With PBEsol ΔSCF on r²SCAN+rVV10 geometries, we obtain for a Si atom (in C3H9Si; bonded to 3 C, and to Ir of the surface) of reacted SiHMe3 (split into C3H9Si (on Ir) and H (on Ir)) on clean Ir(111) (0.98 nm⁻² coverage) (remark: its lab check passed, but had no case like this; other products may be lower) a binding energy of the Si 2p3/2 photoemission line (zero at the Fermi level, calibrated using one measured line) of 99.04 eV. Calculations on polar orthorhombic (Pca21) ZrO2 with Ba on 3.12% of the cation sites and compensating vacancies on 1.56% of the O sites (clamped to the polar phase's (001) plane at +2% biaxial strain, in its own lowest orientation, one quasi-random Zr31BaO63 cell) with DFT-LDA (remark: not checked against measurements) yield a pseudocubic lattice parameter, shortest axis of 4.954 Å, an intermediate pseudo-cubic cell parameter of 5.117 Å and a maximum pseudocubic lattice parameter of 5.337 Å. Calculations on a rhodium vacancy in AlRh (Pm-3m, cubic) with RPBE + dilute-defect thermodynamics (remark: not checked against measurements) yield an effective defect formation energy in the stoichiometric compound at low temperature of 0.76 eV. Calculations on cyclo-CH2CH2CH2CH2CH adsorbed on Mo(321) with optB88-vdW//rev-vdW-DF2 (remark: the same calculation in rev-vdW-DF2 missed its lab check) yield a ΔE_form (ref. CH4(g) and H2(g)) of 2.60 eV.